At the HSE06 ΔSCF on r2SCAN+rVV10 geometries level, a surface Zr atom (bonded to 6 O, and to N of the adsorbate; 1.8 Å below the adsorbate-free surface's top heavy atom) beside intact adsorbed aniline on monoclinic ZrO2(-111) hydroxylated to 4.5 bridged OH groups/nm² (0.75 nm⁻² coverage) (remark: its lab check passed, but had no case like this; a bond of the surface opens; less sure for a transition metal in a compound) shows a core-level Zr 3d5/2 binding-energy shift (relative to the substrate's own line) of -0.03 eV.